[r2SCAN+rVV10 with HSE06 band edges] P63/mmc TlInS2(10-10) grown on R-3m NaInS2(10-14), fit 3: valence band offset ΔE_v (positive if lower in the substrate) = 0.747 eV, conduction band offset ΔE_c (positive if lower in the substrate) = -1.27 eV
[r2SCAN+rVV10 with HSE06 band edges] R-3m CuGaO2(01-12) grown on I-42d CdSnAs2(100): valence band offset ΔE_v (positive if lower in the substrate) = -0.895 eV, conduction band offset ΔE_c (positive if lower in the substrate) = 1.35 eV
[r2SCAN+rVV10] Fdd2 Au2O3(010) on Fd-3m Si(110): interfacial work of separation = 4.40 J/m^2, shortest interfacial contact distance = 1.69 Å, interfacial dipole shift = 0.830 eV
[r2SCAN+rVV10] R-3m Bi(01-12) on P6/mmm YCu5(11-21): interfacial work of separation = 1.90 J/m^2, shortest interfacial contact distance = 2.73 Å, work function difference (film minus the substrate) = -0.0252 eV
[r2SCAN+rVV10 with HSE06 band edges] R-3m BaTiF6(10-10) grown on P21/c TaON(100): valence band offset ΔE_v (positive if lower in the substrate) = -3.84 eV, conduction band offset ΔE_c (positive if lower in the substrate) = -0.275 eV
[r2SCAN+rVV10 with HSE06 band edges] Fm-3m Cu(110) contact to P3121 GaPO4(10-12), fit 3 (remark: this method failed a lab check: a barrier's change between two metals on one substrate): Schottky barrier Φ_n = 3.13 eV, Schottky barrier Φ_p = 3.58 eV
[DFT-r2SCAN] ZrNb7 [R-3m]: density ρ = 8.30 g/cm^3, decomposition energy (negative if stable) = 45 meV atom⁻¹, cohesive energy = 6.27 eV/atom, total DOS at the Fermi energy = 1.56 per eV per atom
[r2SCAN+rVV10] P4/nmm SnO(001) on Pm-3m BaZrO3(100): interfacial work of separation = 0.388 J/m^2, shortest interfacial contact distance = 3.38 Å, interfacial dipole shift = 0.0272 eV
[r2SCAN+rVV10] Fm-3m Al(111) on P63/mmc BaAgSb(10-10), fit 2: shortest interfacial contact distance = 2.53 Å, interfacial dipole shift = 0.390 eV
[r2SCAN+rVV10] Pnma MoO3(100) on I4/mcm SrS2(001): interfacial work of separation = 0.425 J/m^2, shortest interfacial contact distance = 2.64 Å, interfacial dipole shift = 1.36 eV
[r2SCAN+rVV10] P41212 TeO2(110) on P-3m1 Mg3Sb2(0001), fit 2: interfacial work of separation = 1.76 J/m^2, shortest interfacial contact distance = 1.93 Å, interfacial dipole shift = -0.605 eV
[DFT-r2SCAN] a-SiO2/(Ba,P)O_x/a-HfO2 (Ba:P = 75:25 in the interlayer) (remark: a learned potential made the glass): ΔV_T = -1.17 V, increase in stack thickness = 3.25 Å, formation energy per cation from the crystalline oxide = -1.67 eV
[r2SCAN+rVV10] P63/mmc Hf3Al3C5(0001) on I4/m CsAgO(110): shortest interfacial contact distance = 1.73 Å, interfacial dipole shift = 2.36 eV
[an optimally tuned hybrid with spin-orbit coupling] wolframite-type ScTaO4: calculated E_gap = 6.4 eV
[r2SCAN+rVV10] P-3m1 Co2AlSi2(11-20) on Fm-3m Na2S(110), fit 3 (remark: this method failed a lab check: work of separation): interfacial work of separation = 0.987 J/m^2
[DFT-r2SCAN] LaY2Au3 [P21/m]: density ρ = 10.03 g/cm^3, decomposition energy (negative if stable) = 7 meV atom⁻¹, cohesive energy = 4.67 eV/atom, total DOS at the Fermi energy = 0.70 per eV per atom